Calculated properties

Compound; Symmetry; measured; Functional; Result
Ag2PuBr6; P2_1/c; -; r²SCAN+rVV10; "DOS effective mass md* of the conduction band 11 m0; electron effective density of states (Nc) at room temperature 9.1e+20 per cm³; separation between the lowest conduction band and the next one of the same spin 0.00 eV; absolute energy difference between the majority- and minority-spin conduction band edges 1.40 eV; hole mass 2.2 m0; m*_DOS,h 2.7 m0"
Na2SrThO4; P2/m; -; DFT (r2SCAN); "DOS effective mass md* of the conduction band 0.49 m0; electron effective density of states (Nc) at room temperature 8.6e+18 per cm³; energy offset of the second conduction band from the first 0.78 eV; hole mass 3.4 m0; m*_DOS,h 4.2 m0; valence band effective density of states Nv at room temperature 2.2e+20 per cm³"
BaYCuCoO5; P4mm; -; r²SCAN+U; "DOS effective mass md* of the conduction band 2.3 m0; electron effective density of states (Nc) at room temperature 8.6e+19 per cm³; separation between the lowest conduction band and the next one of the same spin 0.77 eV; hole mass 0.56 m0; m*_DOS,h 2.6 m0; valence band effective density of states Nv at room temperature 1.1e+20 per cm³"
Rb3NaU3S8; R-3m; -; r²SCAN+rVV10; "DOS effective mass md* of the conduction band 6.3 m0; electron effective density of states (Nc) at room temperature 4e+20 per cm³; separation between the lowest conduction band and the next one of the same spin 0.02 eV; absolute energy difference between the majority- and minority-spin conduction band edges 0.93 eV; hole mass 9.7 m0; m*_DOS,h 8.6 m0"
Sr4Cu2O7; P2_1/c; -; DFT (r2SCAN); "DOS effective mass md* of the conduction band 5.9 m0; electron effective density of states (Nc) at room temperature 3.6e+20 per cm³; energy offset of the second conduction band from the first 0.00 eV; hole mass 1.9 m0; m*_DOS,h 2.6 m0; valence band effective density of states Nv at room temperature 1.1e+20 per cm³"
Li2MgUS4; P2/m; -; DFT (r2SCAN); "DOS effective mass md* of the conduction band 2.6 m0; electron effective density of states (Nc) at room temperature 1e+20 per cm³; separation between the lowest conduction band and the next one of the same spin 0.20 eV; absolute energy difference between the majority- and minority-spin conduction band edges 0.88 eV; hole mass 1.7 m0; m*_DOS,h 3.4 m0"
Li3(SO3)(OH); P21/m; -; r²SCAN+rVV10; "DOS effective mass md* of the conduction band 2.3 m0; electron effective density of states (Nc) at room temperature 8.9e+19 per cm³; energy offset of the second conduction band from the first 0.27 eV; hole mass 3.6 m0; m*_DOS,h 5.2 m0; valence band effective density of states Nv at room temperature 2.9e+20 per cm³"
CrVO3; P-1; -; r²SCAN+U; "DOS effective mass md* of the conduction band 7.8 m0; electron effective density of states (Nc) at room temperature 5.5e+20 per cm³; separation between the lowest conduction band and the next one of the same spin 0.16 eV; hole mass 13 m0; m*_DOS,h 10 m0; valence band effective density of states Nv at room temperature 8e+20 per cm³"
Cs2K2ZnBi2; R-3m; -; r²SCAN+rVV10; "DOS effective mass md* of the conduction band 0.24 m0; electron effective density of states (Nc) at room temperature 3e+18 per cm³; energy offset of the second conduction band from the first 1.23 eV; hole mass 1.9 m0; m*_DOS,h 4.2 m0; valence band effective density of states Nv at room temperature 2.1e+20 per cm³"
Cs2SbBr5; I4mm; -; r²SCAN+rVV10; "DOS effective mass md* of the conduction band 1.0 m0; electron effective density of states (Nc) at room temperature 2.5e+19 per cm³; energy offset of the second conduction band from the first 0.76 eV; hole mass 1.9 m0; m*_DOS,h 4.6 m0; valence band effective density of states Nv at room temperature 2.4e+20 per cm³"
RbKFeO3; P-1; -; r²SCAN+U; "DOS effective mass md* of the conduction band 7.5 m0; electron effective density of states (Nc) at room temperature 5.1e+20 per cm³; separation between the lowest conduction band and the next one of the same spin 1.39 eV; hole mass 7.3 m0; m*_DOS,h 11 m0; valence band effective density of states Nv at room temperature 9.8e+20 per cm³"
SrPdVO5; P-1; -; DFT (r2SCAN); "DOS effective mass md* of the conduction band 12 m0; electron effective density of states (Nc) at room temperature 1.1e+21 per cm³; separation between the lowest conduction band and the next one of the same spin 0.10 eV; hole mass 3.1 m0; m*_DOS,h 7.0 m0; valence band effective density of states Nv at room temperature 4.7e+20 per cm³"
Ba4Sb2O; I4mm; -; r²SCAN+rVV10; "DOS effective mass md* of the conduction band 0.30 m0; electron effective density of states (Nc) at room temperature 4.1e+18 per cm³; energy offset of the second conduction band from the first 0.35 eV; hole mass 0.36 m0; m*_DOS,h 0.90 m0; valence band effective density of states Nv at room temperature 2.2e+19 per cm³"
RbCaCeBr6; P-31c; -; r²SCAN+U; "DOS effective mass md* of the conduction band 32 m0; electron effective density of states (Nc) at room temperature 4.5e+21 per cm³; separation between the lowest conduction band and the next one of the same spin 0.00 eV; absolute energy difference between the majority- and minority-spin conduction band edges 0.86 eV; m*_DOS,h 22 m0; valence band effective density of states Nv at room temperature 2.7e+21 per cm³"
Au2Ga2SeS3; C2; -; DFT (r2SCAN); "DOS effective mass md* of the conduction band 0.25 m0; electron effective density of states (Nc) at room temperature 3.2e+18 per cm³; energy offset of the second conduction band from the first 0.86 eV; hole mass 1.3 m0; m*_DOS,h 1.4 m0; valence band effective density of states Nv at room temperature 4.3e+19 per cm³"
SnSi2O6; C2/c; -; DFT (r2SCAN); "DOS effective mass md* of the conduction band 0.50 m0; electron effective density of states (Nc) at room temperature 8.8e+18 per cm³; energy offset of the second conduction band from the first 2.06 eV; hole mass 4.8 m0; m*_DOS,h 8.9 m0; valence band effective density of states Nv at room temperature 6.7e+20 per cm³"
HfTcPtAl; F-43m; -; DFT (r2SCAN); "DOS effective mass md* of the conduction band 1.2 m0; electron effective density of states (Nc) at room temperature 3.3e+19 per cm³; energy offset of the second conduction band from the first 0.00 eV; hole mass 0.14 m0; m*_DOS,h 0.46 m0; valence band effective density of states Nv at room temperature 7.8e+18 per cm³"
Na2MnCl4; Cmmm; -; r²SCAN+U+rVV10; "DOS effective mass md* of the conduction band 4.9 m0; electron effective density of states (Nc) at room temperature 2.7e+20 per cm³; separation between the lowest conduction band and the next one of the same spin 0.39 eV; hole mass 2.6 m0; m*_DOS,h 6.7 m0; valence band effective density of states Nv at room temperature 4.4e+20 per cm³"
SrCu2O3; Cmmm; -; DFT (r2SCAN); "DOS effective mass md* of the conduction band 6.2 m0; electron effective density of states (Nc) at room temperature 3.8e+20 per cm³; separation between the lowest conduction band and the next one of the same spin 0.50 eV; hole mass 1.3 m0; m*_DOS,h 5.5 m0; valence band effective density of states Nv at room temperature 3.2e+20 per cm³"
Li4BiCuO6; C2; -; DFT (r2SCAN); "DOS effective mass md* of the conduction band 17 m0; electron effective density of states (Nc) at room temperature 1.8e+21 per cm³; separation between the lowest conduction band and the next one of the same spin 0.02 eV; hole mass 7.1 m0; m*_DOS,h 14 m0; valence band effective density of states Nv at room temperature 1.3e+21 per cm³"
BaZn2P2; P-3m1; -; DFT (r2SCAN); "DOS effective mass md* of the conduction band 2.1 m0; electron effective density of states (Nc) at room temperature 7.4e+19 per cm³; energy offset of the second conduction band from the first 1.18 eV; hole mass 0.40 m0; m*_DOS,h 0.80 m0; valence band effective density of states Nv at room temperature 1.8e+19 per cm³"
silicon (Si); I-43m; Si (Fd-3m): hole mass 0.49 m_e (300 K); DFT (r2SCAN); "DOS effective mass md* of the conduction band 3.0 m0; electron effective density of states (Nc) at room temperature 1.3e+20 per cm³; energy offset of the second conduction band from the first 0.00 eV; hole mass 0.56 m0; m*_DOS,h 3.0 m0; valence band effective density of states Nv at room temperature 1.3e+20 per cm³"
sodium triborate (NaB3O5); Pna2_1; -; DFT (r2SCAN); "DOS effective mass md* of the conduction band 0.58 m0; electron effective density of states (Nc) at room temperature 1.1e+19 per cm³; energy offset of the second conduction band from the first 0.88 eV; hole mass 16 m0; m*_DOS,h 18 m0; valence band effective density of states Nv at room temperature 2e+21 per cm³"
K3CuPd2F9; C2/m; -; DFT (r2SCAN); "DOS effective mass md* of the conduction band 3.5 m0; electron effective density of states (Nc) at room temperature 1.6e+20 per cm³; separation between the lowest conduction band and the next one of the same spin 0.33 eV; hole mass 1.3 m0; m*_DOS,h 2.2 m0; valence band effective density of states Nv at room temperature 8.3e+19 per cm³"